Computed values

ordered Sn$_{0.5}$Ge$_{0.5}$C$_4$ (space group #8) was studied in r²SCAN, where its calculated band gap equals 0.19 eV.
Pd$_5$AuBi$_2$ (space group #139) was studied in r²SCAN (remark: doubtful), where its N(E) within ~0.4 eV of E$_F$ equals 0.703 states/eV per atom.